Calculated properties

At the r2SCAN meta-GGA level, the Sr-Ag-Al compound SrAg<sub>4</sub>Al<sub>4</sub> (I4/m) shows a real part of the relative permittivity at 633 nm of -3.0 and an ε″(633 nm) of 29. At the r2SCAN meta-GGA level, the Y-Rh-Zn compound YRh<sub>4</sub>Zn<sub>3</sub> (P4/mmm) shows a real part of the relative permittivity at 633 nm of 1.3 and an ε″(633 nm) of 21. At the r2SCAN meta-GGA level, the lanthanum palladium platinum phosphide La<sub>2</sub>Pd<sub>2</sub>Pt<sub>6</sub>P (Amm2) shows a real part of the relative permittivity at 633 nm of -2.7 and an ε″(633 nm) of 25. At the r²SCAN+rVV10 level, BiGeTe<sub>3</sub> (P2<sub>1</sub>/m) shows a real part of the relative permittivity at 633 nm of 31 and an ε″(633 nm) of 19. According to r2SCAN meta-GGA, the barium lanthanum tantalum nitride BaLa<sub>2</sub>Ta<sub>2</sub>N<sub>6</sub> (I4/mmm) has a real part of the relative permittivity at 633 nm of 9.1 and an ε″(633 nm) of 2.7. At the r2SCAN meta-GGA level, TaRu2Zn (P4/mmm) shows a real part of the relative permittivity at 633 nm of 23 and an ε″(633 nm) of 15. At the r2SCAN meta-GGA level, the barium magnesium gallium germanide Ba<sub>2</sub>MgGa<sub>3</sub>Ge<sub>4</sub> (P-4m2) shows a real part of the relative permittivity at 633 nm of 9.3 and an ε″(633 nm) of 20. At the r2SCAN meta-GGA level, Y2PdPtAl4 (Amm2) shows a real part of the relative permittivity at 633 nm of -3.3 and an ε″(633 nm) of 22. According to r2SCAN meta-GGA, the niobium vanadium boride NbVB (I4/mmm) has a real part of the relative permittivity at 633 nm of 2.2 and an ε″(633 nm) of 25. At the r2SCAN meta-GGA level, Y4Ni2InSn4 (C2/m) shows a real part of the relative permittivity at 633 nm of 4.0 and an ε″(633 nm) of 20. According to r2SCAN meta-GGA, the Sc-Ni-Pd compound Sc<sub>4</sub>NiPd (F-43m) has a real part of the relative permittivity at 633 nm of 2.9 and an ε″(633 nm) of 21. At the r2SCAN meta-GGA level, the Nd-Ga compound Nd<sub>3</sub>Ga (Pm-3m) shows a real part of the relative permittivity at 633 nm of -5.7 and an ε″(633 nm) of 32. At the r2SCAN meta-GGA level, Sc2NiZnC (P4/mmm) shows a real part of the relative permittivity at 633 nm of 4.7 and an ε″(633 nm) of 14. At the r2SCAN meta-GGA level, the W-Ir-Pt compound W<sub>2</sub>Ir<sub>9</sub>Pt (P4/mmm) shows a real part of the relative permittivity at 633 nm of -5.1 and an ε″(633 nm) of 48. At the r²SCAN+rVV10 level, the rubidium scandium gold antimonide RbScAu<sub>2</sub>Sb<sub>2</sub> (P-3m1) shows a real part of the relative permittivity at 633 nm of 15 and an ε″(633 nm) of 18. According to r2SCAN meta-GGA, Cu2SeCl2 (C2/c) has a real part of the relative permittivity at 633 nm of -0.52 and an ε″(633 nm) of 5.4. At the r2SCAN meta-GGA level, the magnesium gallium silicide Mg<sub>2</sub>GaSi (Amm2) shows a real part of the relative permittivity at 633 nm of 20 and an ε″(633 nm) of 13. According to r2SCAN meta-GGA, the La-Sc-Au compound LaSc<sub>2</sub>Au<sub>3</sub> (P4/mmm) has a real part of the relative permittivity at 633 nm of -3.2 and an ε″(633 nm) of 9.5. At the r2SCAN meta-GGA level, the yttrium platinum antimonide YPt<sub>8</sub>Sb<sub>2</sub> (C2/m) shows a real part of the relative permittivity at 633 nm of -2.8 and an ε″(633 nm) of 20. According to r2SCAN meta-GGA, ordered Ta<sub>0.5</sub>Nb<sub>1.5</sub>GaC (P3m1) has a real part of the relative permittivity at 633 nm of 8.0 and an ε″(633 nm) of 17. According to r2SCAN meta-GGA, the calcium magnesium rhodium boride Ca<sub>2</sub>MgRh<sub>5</sub>B<sub>2</sub> (P4/mbm) has a real part of the relative permittivity at 633 nm of -1.5 and an ε″(633 nm) of 14. According to r2SCAN meta-GGA, the Sr-Pd-Al compound SrPdAl<sub>3</sub> (Pnma) has a real part of the relative permittivity at 633 nm of -1.6 and an ε″(633 nm) of 18. At the r2SCAN meta-GGA level, the strontium nickel arsenide Sr<sub>3</sub>Ni<sub>2</sub>As<sub>3</sub> (Cmcm) shows a real part of the relative permittivity at 633 nm of 2.1 and an ε″(633 nm) of 14. At the r2SCAN meta-GGA level, TaVCr4 (F-43m) shows a real part of the relative permittivity at 633 nm of 7.4 and an ε″(633 nm) of 53. According to r2SCAN meta-GGA, the Ba-Ca-Zn compound BaCa<sub>2</sub>Zn (I4/mmm) has a real part of the relative permittivity at 633 nm of -9.7 and an ε″(633 nm) of 7.3. At the r2SCAN meta-GGA level, the Ho-Tl compound Ho<sub>5</sub>Tl<sub>3</sub> (I4/mcm) shows a real part of the relative permittivity at 633 nm of -4.0 and an ε″(633 nm) of 12. According to r2SCAN meta-GGA, the Sr-Cu-Au compound Sr<sub>2</sub>CuAu<sub>2</sub> (Immm) has a real part of the relative permittivity at 633 nm of -10 and an ε″(633 nm) of 7.9. At the r2SCAN meta-GGA level, the Ti-Ru-Ir compound Ti<sub>4</sub>RuIr<sub>3</sub> (Fmmm) shows a real part of the relative permittivity at 633 nm of 17 and an ε″(633 nm) of 23. According to r2SCAN meta-GGA, ordered Sr<sub>2.5</sub>Ca<sub>0.5</sub>Ag (Immm) has a real part of the relative permittivity at 633 nm of -7.3 and an ε″(633 nm) of 6.0. According to r2SCAN meta-GGA, the Mg-Zn-Ga compound MgZn<sub>2</sub>Ga (P4/mmm) has a real part of the relative permittivity at 633 nm of -39 and an ε″(633 nm) of 36. At the r2SCAN meta-GGA level, the titanium tin carbide Ti<sub>6</sub>Sn<sub>2</sub>C (Fm-3m) shows a real part of the relative permittivity at 633 nm of 8.0 and an ε″(633 nm) of 17. According to r2SCAN meta-GGA, the neodymium aluminum carbide Nd<sub>3</sub>AlC (Pm-3m) has a real part of the relative permittivity at 633 nm of 9.0 and an ε″(633 nm) of 20.